Computed values

Calculations on gaseous AuBr with PBE0-D3(BJ) yield a Au-Br distance (centre to ligand) of 2.335 Å, an intrinsic atomic orbital charge on the central Au of 0.36 e and a Bader charge on the central Au of 0.26 e.